DFT results

Ge2C (P3m1, trigonal) / GGA-PBEsol (remark: doubtful: the k-mesh, or the interpolation on it, may be too coarse) / average distance from each atom to its closest neighbor: 2.097 Å / first-shell Ge bond distance (max.): 2.894 Å
Ti2NbVSi8 (C222, orthorhombic), +2.25% shear deformation between [010] and [100] / GGA-PBEsol / average distance from each atom to its closest neighbor: 2.498 Å / minimum first-shell distance around Ti: 2.525 Å / first-shell Ti bond distance (max.): 2.779 Å
VPtSe2Te2 (P2/m, monoclinic), constrained to the WPtSe2Te2 lattice / rev-vdW-DF2 / average distance from each atom to its closest neighbor: 2.599 Å / average nearest-neighbor distance at the 6-coordinate V site: 2.604 Å
Mg2AsCl (R3m, rhombohedral), +3% biaxial strain in (0001), no Poisson relaxation / GGA-PBEsol / average distance from each atom to its closest neighbor: 2.574 Å / minimum first-shell distance around Cl: 2.724 Å / first-shell Cl bond distance (max.): 2.753 Å
Na2TaNbO6 (P4/mmm, tetragonal), +2.25% shear deformation between [001] and [100] / GGA-PBEsol / average distance from each atom to its closest neighbor: 2.126 Å / minimum first-shell distance around Ta: 1.973 Å / first-shell Ta bond distance (max.): 1.977 Å
wurtzite InBi, constrained to the InSb lattice / GGA-PBE / average distance from each atom to its closest neighbor: 2.871 Å / average nearest-neighbor distance at the 4-coordinate Bi site: 2.873 Å
NiPd (P-3m1, trigonal), -1.5% [11-20] uniaxial strain, lateral dimensions fixed / GGA-PBE / average distance from each atom to its closest neighbor: 2.541 Å / minimum first-shell distance around Pd: 2.622 Å / first-shell Pd bond distance (max.): 2.839 Å
ordered Nb0.5Ta0.5C (R-3m, rhombohedral), constrained to the HfTaC2 lattice / GGA-PBEsol / average distance from each atom to its closest neighbor: 2.254 Å / average nearest-neighbor distance at the 6-coordinate Nb site: 2.265 Å